Simulation summary

1. Mo₆AlPt (space group P-4m2), 2 + 2 superlattice: v2-sregTM electronic density of states near the Fermi level (within about 0.4 eV) 0.778 states/eV per atom
2. Ta₅Nb₅Mn₂ (space group Pmmm), 1 + 1 superlattice: PBEsol electronic density of states near the Fermi level (within about 0.4 eV) 1.028 states/eV per atom
3. MgVIrZn (space group F-43m): SevenNet-0 (machine-learned potential) highest Γ-point phonon frequency of the simulation cell 258.4 cm-1
4. Ba₄AgAuO₄F₂ (space group C2/m): HSE06 a 18.14 Å, unit-cell parameter b 4.194 Å, c 7.255 Å, mass per unit volume 5.804 g/cc, mean distance to the closest neighbouring atom 2.344 Å, conventional-cell β 97.59 °